DFT results

* rutile TaO2, r2SCAN structure: r²SCAN + spin-orbit coupling (remark: the lattice has imaginary phonons at 295 K in one or more functionals) product ρλ of resistivity and mean free path (constant mean free path, along a) 23.9 ×10⁻¹⁶ Ω m², product ρλ of resistivity and mean free path (constant mean free path, along c) 6.35 ×10⁻¹⁶ Ω m², product ρλ of resistivity and mean free path (constant mean free path, from the conductivity's mean over directions) 12.4 ×10⁻¹⁶ Ω m²
* Hacac adsorbed on Si-terminated PtSi(011) (axes b < a < c), Hacac: acetylacetone (enol): detailed balance with unit sticking on optB88-vdW//rev-vdW-DF2 (remark: the same calculation in rev-vdW-DF2 missed its lab check on binding energies) log10 of the desorption rate constant in s⁻¹ (200 °C) -2.5, log10 of the desorption rate constant in s⁻¹ (300 °C) 1.1, log10 of the desorption rate constant in s⁻¹ (400 °C) 3.7
* α-cristobalite SiO2(101) with an F coverage of 4.9 nm⁻², etch step (*O)3SiF + CF3(g) → (*O)2SiF• + *OCF3 (CF3• breaking the Si-O back bond, from the O side), 1.63 nm² cell: HSE06-D3(BJ)//r²SCAN+rVV10 (remark: this method missed its lab check on barriers; semilocal DFT tends to lower or remove radicals' barriers) activation barrier (from the adsorbed state) 3.53 eV, transition-state energy (relative to the separated reactants) 3.38 eV, overall barrier (largest rise from any state to a later one) 3.53 eV
* gas-phase reaction SiMe(OMe)3 + HF → SiF(OMe)3 + CH4: PBE0-D3(BJ) reaction enthalpy at 298 K -141.5 kJ/mol, reaction entropy at 298 K and 1 bar -14 J/(mol K)
* gas-phase reaction cyclo[C(CCH)CHCHCHCHCH] → cyclo[C(CCH)CHCHCCHCH] + H: a collision-limit estimate on CCSD(T)//PBE0-D3(BJ) with Lindemann falloff (remark: not checked against measurements) log10 of an upper bound on the rate constant in s⁻¹ (300 °C, in 100 Pa of N2) -26.1
* TaMoN (P4/nmm): r2SCAN meta-GGA (remark: not checked against measurements; the lattice has imaginary phonons at 295 K in one or more functionals) Fermi surface area summed over both spins 23.2 Å⁻², mean Fermi velocity 8.22 ×10⁵ m/s, density of states at the Fermi level 0.231 states/(eV atom)
* hydrogenated amorphous silicon carbon nitride (SiCN:H) with 39 at.% H (model composition Si36N22C28H54), reaction Si-N + H2O → Si-OH + H-N of one molecule with one Si-N bond, at one 1.72 Å bond picked as typical, with the attacked Si bonded to 4 N, and the leaving N to 3 Si at angles of 120° and 127° to the bond: r²SCAN+rVV10 (remark: the glass is a bond-switching model) zero-point correction to the energy of the molecule beside the bond before it reacts (relative to the free gas and the empty glass) 0.06 eV
* (2×1) reconstruction of clean Si(001), band of the symmetric Ge-Si stretch of SiH2 bonded to two Ge (one mode per cell) at the reacting site after the step SiH2(g) → SiH2* (at the two atoms of one dimer (bare Ge and bare Ge)), 2.4 nm² cell: r²SCAN+rVV10 (remark: the product may have lower forms) harmonic wavenumber 394 cm-1, harmonic wavenumber with D in place of H 382 cm-1
* rutile SnO2, tin monovacancy (VSn), charge -2, spin 1, about Ci symmetry, nucleus: Sn with 6 O at 1.97 to 2.11 Å, 3.41 Å from the atom with the most spin, mean of 2 alike: r²SCAN on HSE06 geometries (remark: this charge is never the stable one; the isotropic part lacks core polarization) isotropic ¹¹⁹Sn hyperfine coupling a 16.8 MHz, axial ¹¹⁹Sn hyperfine coupling b (A∥ = a + 2b) -0.73 MHz
* Al(CH3)BrCl* → Al(CH3)Br* + Cl* on the Al-terminated Al3Ti(110) surface: rev-vdW-DF2 (remark: this method puts whole depositions too far uphill) reaction energy (each species adsorbed separately) 0.20 eV
* cleavage of the Ti–O bond by H2SO4 in water for the Ti(OH)3-OTi(OH)3 cluster model of TiO2, 3 further explicit waters, etchant at 1 mol/L, its parts already together, a path on which the metal first binds the new group: r²SCAN-D4/SMD//B3LYP-D4 (remark: this method missed its lab check; a lower path may exist; the metal has fewer neighbors than in many solids, so may react far more easily than its film; the metal may hold too few waters; ωB97M-V's barriers on metals are below measured ones; forms with a further bridge, which can be much lower, were left out) Gibbs energy barrier at 25 °C (largest rise from the reactants or any minimum reached first) 41.7 kJ/mol, log10 of the Eyring rate per bond in s⁻¹ (25 °C, 1 mol/L of preassociated etchant) 5.5
* conversion of MoO(NH)Cl4* and H* to MoO(NH)Cl3* and HCl* on the mixed Mo–N termination of β-Mo2N(001): optB88-vdW//rev-vdW-DF2 (remark: this method puts whole depositions too far uphill) reaction energy (each species adsorbed separately) -0.48 eV
* amorphous Al2O3 film on a β-Ga2O3(-201) substrate, O vacancy with added H (charge +1; 1.0 Å into the β-Ga2O3 from the interface; nearest its centre are H at 0.0 Å, Ga at 1.7 Å and Ga at 1.7 Å) in a stack: PBEsol on HSE06 geometries (remark: atoms' shifts narrowly missed their lab check; one small model of the interface; the glass has partly ordered) initial-state Ga 2p binding-energy shift caused by the defect (mean over 2 atoms 1.7 Å from the defect's centre) 1.02 eV, initial-state Ga 2p binding-energy shift caused by the defect (one atom 2.4 Å from the defect's centre) 0.82 eV, initial-state O 1s binding-energy shift caused by the defect (one atom 2.7 Å from the defect's centre) 0.41 eV, initial-state O 1s binding-energy shift caused by the defect (mean over 3 atoms 2.8 Å from the defect's centre, the 3rd highest in value of 3 sorts there) 0.43 eV, initial-state O 1s binding-energy shift caused by the defect (one atom 2.8 Å from the defect's centre, the 2nd highest in value of 3 sorts there) 0.47 eV, initial-state O 1s binding-energy shift caused by the defect (mean over 2 atoms 2.8 Å from the defect's centre, the highest in value of 3 sorts there) 0.59 eV
* amorphous In-Ga-Zn-O (In:Ga:Zn = 10:1:1), O atom (neighbours In at 2.09 Å (which has 5 O), In at 2.15 Å (5 O), In at 2.31 Å (5 O), In at 2.51 Å (5 O); 2.47 Å from the defect) at an O vacancy (charge +2; the missing O was bonded to 4 In; nearest metals In at 2.2 Å, In at 2.5 Å, In at 2.6 Å, In at 2.6 Å and In at 3.7 Å): r2SCAN meta-GGA (remark: such values missed their lab check; a learned potential made the glass) quadrupole coupling C_Q of ¹⁷O -3.87 MHz, field-gradient asymmetry η 0.80
* 3-atom Ru cluster on TiN(111), with a full layer of O in the places of the next N, and H on one O in three, lowest form found, unreacted with the surface: RPBE (remark: the same calculation in r2SCAN+rVV10 missed its lab check; rests on an intact structure that is metastable against reacting with the surface; an idealized termination) binding energy per atom against isolated adatoms (positive if bound) 1.67 eV, energy to detach one atom as an isolated adatom 2.97 eV, energy per atom relative to the bulk metal 3.28 eV, binding energy per atom against free atoms (positive if bound) 2.70 eV
* SiI2 adsorbed on the Mo(111) surface: detailed balance with unit sticking on r²SCAN+rVV10//rev-vdW-DF2 (remark: the same calculation in rev-vdW-DF2 missed its lab check on binding energies) log10 of the desorption rate constant in s⁻¹ (200 °C) -30.5, log10 of the desorption rate constant in s⁻¹ (300 °C) -22.2, log10 of the desorption rate constant in s⁻¹ (400 °C) -16.5
* a-InGaZnO4 with a surface OH coverage of 6.9 per nm², HfCl4 adsorbed on a full inhibitor layer of (dimethylamino)trimethylsilane (bound by SiMe3(NMe2) + H* → SiC3H9* + C2H7N; 3.4 per nm²), less one molecule per cell,, 1.16 nm² cell: transition-state theory on ωB97M-V//r²SCAN+rVV10 (remark: not checked against measurements; it binds more strongly between the inhibitors; one patch of a glass that a learned potential made; the slab has a lower form; with estimated vibrations) Arrhenius activation energy of molecular desorption (250 °C) 0.45 eV, log10 of the rate constant of molecular desorption in s⁻¹ (150 °C) 11.1, log10 of the rate constant of molecular desorption in s⁻¹ (250 °C) 12.1, log10 of the rate constant of molecular desorption in s⁻¹ (350 °C) 12.8
* rutile TiO2 codoped with 2 Y_Ti and 1 Mo_Ti per 8 f.u., lowest arrangement found, stress-free, space group Imm2, the ideal rutile cell's axes a ≤ b: r²SCAN+rVV10 (remark: this method missed its lab check; the cell is polar, so this may be a frozen ferroelectric's response; undoped rutile TiO2 comes out much too soft) soft-mode frequency along a 163 cm-1, soft-mode frequency along b 163 cm-1, soft-mode frequency along c 73 cm-1, soft-mode share of the ionic permittivity along a 0.42, soft-mode share of the ionic permittivity along b 0.42, soft-mode share of the ionic permittivity along c 0.21
* V3B4 (Immm): RPBE//rev-vdW-DF2 (remark: not checked against measurements) harmonic free energy of formation at 200 °C -0.787 eV/atom, harmonic free energy of formation at 300 °C -0.782 eV/atom, harmonic free energy of formation at 400 °C -0.776 eV/atom
* HfO2 on Si(001), O atom (bonded to 3 Hf at 2.10 to 2.14 Å; 3.4 Å from the defect's centre; 2.3 Å into the amorphous HfO2 from the interface) at a Si dangling bond (backed by three Si) with P in place of the Si (charge 0; 0.5 Å into the Si from the interface) in a stack: PBEsol ΔSCF on HSE06 geometries (remark: atoms' shifts narrowly missed their lab check; one small model of the interface) core-level O 1s binding-energy shift (relative to the mean line inside the amorphous HfO2 without the defect) -0.11 eV, initial-state part of the O 1s shift (relative to the mean line inside the amorphous HfO2 without the defect) 0.04 eV, final-state (screening) part of the O 1s shift (relative to the mean line inside the amorphous HfO2 without the defect) -0.15 eV
* step TiI2* + H* → TiI* + HI* on the Al-terminated γ-TiAl(110) surface: harmonic transition-state theory on r²SCAN+rVV10//rev-vdW-DF2 (remark: the same calculation in rev-vdW-DF2 missed its lab check on barriers; the energy of spin polarization is rev-vdW-DF2's; only an estimate, as no saddle converged; the slab's lower magnetic state isn't used) log10 of the forward rate constant in s⁻¹ (200 °C, per site at unit coverages) -13.6, log10 of the forward rate constant in s⁻¹ (300 °C, per site at unit coverages) -8.6, log10 of the forward rate constant in s⁻¹ (400 °C, per site at unit coverages) -5.2, log10 of the backward rate constant in s⁻¹ (300 °C, per site at unit coverages) 13.1
* aqueous reaction H3PO4 + In(OH)2(OInF(OH)(H2O))(H2O) → P(O)(OH)2(OInF(OH)(H2O)) + In(OH)3(H2O), undissociated molecules at 1 mol/L in pure water, no explicit solvent: ωB97M-V/C-PCM//B3LYP-D4 (remark: checked against only a few measurements) Gibbs energy of reaction at 25 °C -4.1 kJ/mol
* reaction Ti(N(CH3)2)2Cl* → Ti(N(CH3)2)2* + Cl* on Si-terminated C49-TiSi2(021) (axes a < c < b): rev-vdW-DF2 Ti-Cl distance in the transition state (breaking bond) 2.89 Å, magnitude of the transition state's imaginary frequency (rigid slab) 74 cm-1, net Bader charge on the adsorbate in the transition state -0.35 e, zero-point correction to the forward barrier -0.06 eV
* monoclinic Ga2O3, substitutional tellurium on the oxygen site (TeO), on the O site with 3 Ga neighbours at a mean 1.91 Å, net spin 1 μB at charge +1 and 0 μB at charge 0: HSE06 hybrid DFT (remark: one charge is never the lowest (negative U); such values missed their lab check) emission width at 0 K (electron capture at charge +1) 0.47 eV